PBEsol predicts that monoclinic Zn3CdO2S2 [C2] ((001) biaxial strain, ε = +2%) (remark: without LO-TO splitting) has a highest Γ-point phonon frequency of 447 cm-1. PBEsol gives orthorhombic GeSi7 [Cmm2] (remark: without LO-TO splitting) a highest Γ-point phonon frequency of 522 cm-1. SevenNet-0 (machine-learned potential) predicts that orthorhombic CoNi2Cu3Zn3Al3 [Cmm2] has a bulk modulus B of 120 GPa. PBEsol gives Ti3Al5 [Cmmm] an average volume per atom of 15.7 Å3/atom. PBEsol+SOC predicts that orthorhombic PrInSe2 [Amm2] has a total magnetic moment per atom of 0.51 μB per atom. OFR2 gives cubic Ti3Sn [Pm-3m] an average DOS within approximately ±0.4 eV of the Fermi level of 1.418 states/eV per atom. HSE06 predicts that rhombohedral MgZn2S3 [R3m] (at the lattice parameters of CdZn2S3) has a calculated lowest direct bandgap of 3.502 eV. HSE06 gives infinite-layer CaCuO2 (uniaxial strain ∥ [100]: +2%, transverse dimensions constant) a frequency of the lowest Γ-point optical mode (negative values denote imaginary frequencies) of 152.6 cm-1. r²SCAN+D3(BJ)-ATM gives monoclinic Li2YSbSe4 [P2/m] (remark: doubtful: it includes the strain energy of another functional's geometry) a formation energy from the elements of -1.35 eV atom⁻¹. r²SCAN gives purple plague (AuAl2) [Fm-3m] (-0.5% biaxial strain in the (111) plane) (remark: without LO-TO splitting) a highest Γ-point phonon frequency of 266 cm-1. HSE06 predicts that monoclinic Ga4AlP2BiSb2 [Cm] has a harmonic average of the effective mass of holes over crystal directions of 0.113 m₀ and a ΔE_mix vs. Cm Ga4AlP2Sb3 and Cm Ga4AlP2Bi3 of 3.446 meV/atom. PBEsol gives monoclinic HgIn2Te3Se [Cm] a formation energy from the elements of -0.29 eV atom⁻¹. HSE06 predicts that rhombohedral Sn2Cd3S2Te3 [R-3m] (remark: doubtful: it includes the strain energy of another functional's geometry) has a formation energy from the elements of -0.36 eV atom⁻¹. r²SCAN predicts that L12 Mg3In [Pm-3m] has a frequency of the lowest Γ-point optical mode (negative values denote imaginary frequencies) of 132.6 cm-1, a dimensionless electron–phonon coupling λ_el-ph of 0.369 and a mean free path of electrons at room temperature of 16.17 nm. PET-OMAD-S (machine-learned potential) predicts that orthorhombic ZrCuGaAl [Pmmm] has a frequency of the lowest Γ-point optical mode (negative values denote imaginary frequencies) of 83.09 cm-1. TM gives rhombohedral Zr3Ti3AgIn [R3] a formation energy from the elements of -0.09 eV atom⁻¹.